{"compound": "a-InGaZnO (In:Ga:Zn = 2:2:1)", "system": "O atom (bonded to 2 In and 2 Ga; to 2 In and 1 Ga without the defect; 3.28 Å from the defect) at interstitial H (charge +1; as a hydroxyl; nearest metals Ga at 2.3 Å, Ga at 2.4 Å, Ga at 2.6 Å, Zn at 2.7 Å and In at 2.7 Å)", "method": "LAK on r2SCAN geometries", "remark": "such values missed their lab check; a learned potential made the glass", "nuclear quadrupole coupling constant C_Q of ¹⁷O [MHz]": -3.07}
{"compound": "amorphous In-Ga-Zn oxide (In:Ga:Zn = 2:1:2)", "system": "O atom (bonded to 2 In and 1 Ga at 1.86 to 2.12 Å), defect-free, quenched sample 2", "method": "r2SCAN with semicore states", "remark": "such values missed their lab check; a learned potential made the glass", "nuclear quadrupole coupling constant C_Q of ¹⁷O [MHz]": 4.45}
{"compound": "a-InGaZnO (In:Ga:Zn = 1:3:2)", "system": "O atom (bonded to 2 Ga and 1 Zn; 2.87 Å from the defect) at an O vacancy holding one H (charge +1; as H on metal; the missing O was bonded to 1 In, 1 Ga and 2 Zn; nearest metals Ga at 1.7 Å, Zn at 2.1 Å, Zn at 2.3 Å, In at 2.8 Å and Ga at 3.5 Å)", "method": "LAK on r2SCAN geometries", "remark": "such values missed their lab check; a learned potential made the glass", "nuclear quadrupole coupling constant C_Q of ¹⁷O [MHz]": 3.79}
{"compound": "a-InGaZnO4 obtained at a quenching rate of 270 K ps⁻¹", "system": "O atom (bonded to 2 In and 2 Zn; 3.12 Å from the defect) at an O vacancy (charge 0; the missing O was bonded to 1 In and 2 Zn; nearest metals Zn at 1.4 Å, In at 1.7 Å, Zn at 1.8 Å, In at 3.2 Å and Zn at 3.5 Å)", "method": "LAK on r2SCAN geometries", "remark": "such values missed their lab check; a learned potential made the glass; the structure isn't a minimum in HSE06", "nuclear quadrupole coupling constant C_Q of ¹⁷O [MHz]": 3.06}
{"compound": "a-InGaZnO (In:Ga:Zn = 3:1:2)", "system": "O atom (bonded to 2 In, 1 Ga and 1 Zn; 2.79 Å from the defect) at interstitial H (charge -1; as a hydroxyl; nearest metals Zn at 2.3 Å, Ga at 2.4 Å, Zn at 2.7 Å, In at 2.8 Å and Ga at 2.8 Å)", "method": "LAK on r2SCAN geometries", "remark": "such values missed their lab check; a learned potential made the glass; it may ionize in a larger cell; metals trap two of the electrons, and in HSE06 such forms are almost never as stable as charge +1; includes a lasting rearrangement of the glass", "nuclear quadrupole coupling constant C_Q of ¹⁷O [MHz]": 3.22}
{"compound": "a-InGaZnO (In:Ga:Zn = 2:1:1)", "system": "O atom (bonded to 3 In and 1 Zn; 2.98 Å from the defect) at an O vacancy holding two H (charge +2; as one H on metal and a hydroxyl; the missing O was bonded to 1 In, 1 Ga and 2 Zn; nearest metals In at 1.8 Å, Zn at 2.0 Å, Zn at 2.2 Å, Ga at 2.4 Å and Zn at 3.6 Å)", "method": "r2SCAN meta-GGA", "remark": "such values missed their lab check; a learned potential made the glass", "nuclear quadrupole coupling constant C_Q of ¹⁷O [MHz]": -2.15, "electric-field-gradient (EFG) asymmetry η": 0.17}
{"compound": "amorphous indium gallium oxide with an atomic In:Ga ratio of 3:1", "system": "O atom (bonded to 2 In and 1 Ga; 2.03 Å from the defect) at interstitial H (charge +1; as a hydroxyl; nearest metals In at 2.6 Å, In at 2.7 Å, In at 2.8 Å, Ga at 2.9 Å and In at 3.5 Å)", "method": "HSE06 on r2SCAN geometries", "remark": "such values missed their lab check; a learned potential made the glass", "nuclear quadrupole coupling constant C_Q of ¹⁷O [MHz]": 3.66}
{"compound": "amorphous indium zinc oxide with an atomic In:Zn ratio of 1:3", "system": "O atom (bonded to 2 In and 2 Zn at 1.94 to 2.31 Å), no defects, quench #3", "method": "LAK on r2SCAN geometries", "remark": "such values missed their lab check; a learned potential made the glass", "nuclear quadrupole coupling constant C_Q of ¹⁷O [MHz]": 3.31}